Computed values

Q: What does HSE06 with spin–orbit coupling give for Al0.25Ga0.75Sb/Al0.125Ga0.875Sb on In0.0625Al0.9375Sb(001)?
A: The band offset CBM(second layer) − CBM(first layer) is -0.110 eV, the band offset VBM(first layer) − VBM(second layer) is -0.066 eV, the computed band gap Eg of the first layer is 0.733 eV and the computed band gap Eg of the second layer is 0.557 eV.

Task: estimate the r²SCAN+rVV10 result for a film of NiGe(101) (Pnma) on AlNbO4(110) (C2/m).
Answer: shortest film–substrate distance 1.90 Å and interface dipole potential step ΔV -0.01 eV

Task: estimate the hybrid DFT (HSE06) result for the GeO2/Ge(001) heterojunction with Si replacing an interfacial Ge atom (1.55×10¹⁴ atoms/cm²) (remark: an idealized interface; this method failed its lab check).
Answer: interfacial segregation energy (Ge bulk reference) -3.79 eV and upward shift of the GeO2 band edges relative to germanium caused by the dopant -0.02 eV

Task: estimate the DFT (r2SCAN) result for SrVO3/6H-SiC(000-1).
Answer: areal energy density of the interface -2.59 J/m^2